Simulation summary

1. fcc nickel(001) slab, 5.3 Å slab: DFT (PBE) net spin moment 0.70 μ_B/atom
2. scheelite strontium tungsten oxide(001) slab, 8.9 Å slab: DFT (PBEsol) calculated lowest direct bandgap 4.356 eV